Q: What does HSE06 give for Sb_Mg in cubic Mg3CdTe4 (P-43m, #215) (atomically ordered alloy) (remark: spin-orbit coupling matters here, and is left out; a charge may not be stable; the host's gap may be too narrow)?
A: The E(+2/+1) - E_VBM is 0.29 eV and the E_CBM - E(+2/+1) is 2.47 eV.

Task: estimate the harmonic transition-state theory on RPBE//rev-vdW-DF2 result for the reaction Si2Cl6* → SiCl2SiCl3* + Cl* on Si-terminated PtSi(011) (axes b < a < c) precovered with 5.7 Cl per nm² (surface cell area 1.58 nm²) (remark: the surface itself rearranges; DFT didn't follow the whole path; may be too fast, as any rise to the separated fragments isn't counted).
Answer: log10 of the reactive sticking coefficient at 300 °C, neglecting site blocking by the layer -37.8

Task: estimate the r2SCAN result for Nb diffusion via vacancies in cubic ScAl (Pm-3m, #221) (Al-site species + V_Al pair, chemical-potential range cut off by elemental precipitation or spontaneous vacancies, stability against other compounds not imposed) (remark: this method missed its lab check; the whole cell distorts, so it may depend on the cell's size; an upper bound; diffusion in real samples may be far faster).
Answer: Ea for diffusion, equilibrium cv, Sc-rich 3.53 eV and Ea for diffusion, equilibrium cv, Al-rich 4.52 eV

Task: estimate the HISS result for Cl interstitial in 1:1:2 (In:Ga:Zn) amorphous In-Ga-Zn oxide (at a site where it rests at charge -1 as a chloride ion, with Cl bonded to Zn at 2.42 Å, Ga at 2.54 Å, Zn at 2.61 Å, Fermi level at the conduction band minimum, against ½Cl2) (remark: a learned potential made the glass; not checked against measurements; one site in one model; includes a lasting rearrangement of the glass).
Answer: defect formation energy, q = -1 -1.47 eV

Task: estimate the ωB97M-V//ωB97X-D3(BJ) result for the product complex of the gas-phase ligand exchange RhF6 + SiH3N(CH3)2 → Rh(N(CH3)2)F5 + SiH3F (quartet spin state) (remark: not checked against measurements).
Answer: 298 K enthalpy referenced to the isolated reactants -380.3 kJ mol⁻¹

Q: What does r2SCAN give for an In atom (bonded to 5 O; 2.91 Å from the defect) at an O vacancy holding two H (charge 0; as two H on metals; the missing O was bonded to 3 In; nearest metals In at 2.1 Å, In at 2.2 Å, In at 2.2 Å, In at 3.0 Å and In at 3.4 Å) in amorphous In-Ga-Zn oxide (In:Ga:Zn = 4:1:1) (remark: such values missed their lab check, which had only other elements; a learned potential made the glass; the sign means little, as η is near 1)?
A: The C_Q (e²qQ/h) of ¹¹⁵In is 165 MHz and the electric field gradient asymmetry parameter is 0.94.

Q: What does HSE06 give for migration of the B_Ga–V_Ga pair in cubic GaSb (path: the lowest for long-range travel, charge -3) (remark: not checked against measurements)?
A: The diffusion barrier is 2.75 eV, the pressure derivative of the migration barrier, dE_m/dP is 0.0 Å³, the strain derivative of the migration barrier for biaxial strain in the (001) plane (tensile positive), minimum over orientations is -47 meV/%, the dE_m/dε for in-plane biaxial strain, (001) plane (ε > 0 in tension, max. over orientations) is 51 meV/%, the lowest (signed) strain coefficient of the migration energy among orientations, under uniaxial tension along [110] is -33 meV/% and the (∂Em/∂ε)_max over orientations, uniaxial stress along [110], tension positive is 77 meV/%.

Task: estimate the RPBE on r2SCAN geometries result for diffusion of interstitial Ta in hexagonal HfB2 (P6/mmm, #191) (remark: not checked against measurements; may not be converged with the cell's size; a lower path may be missing).
Answer: solution energy at the highest saddle point, relative to bulk Ta 15.59 eV